Simulation summary

- Al2NiFe (space group Fm-3m, cubic), double counting: fixed, kelvin: 600: PBEsol+DMFT at 600 K with a fixed double counting, paramagnetic calculated paramagnetic-phase band gap from dynamical mean-field theory 0.0 eV, DMFT mass enhancement 1.8, γ per formula unit (DMFT) 10.6 mJ/(mol K²), largest screened local moment along one axis from paramagnetic DMFT 0.5 Bohr magnetons, highest DMFT-calculated instantaneous local moment along the quantization axis 1.68 Bohr magnetons